Crystal & Case & Method & Remark & Baseline mean ICOHP per surviving C–C back bond, prior to modification, surface C that goes on to bond 1 added F [eV] & Mean ICOHP per intact C–C back bond in the modified surface, surface C carrying 1 added F [eV] \\
\hline
C(100)-(2×1):H diamond, one H per dimer atom, loaded with 1.0 adsorbed HF per nm² & surface area of 1.01 nm² per cell & r2SCAN+rVV10 & a rebuilt layer, which a real surface needn't reach; from a provisional projection & -10.07 & -10.26 \\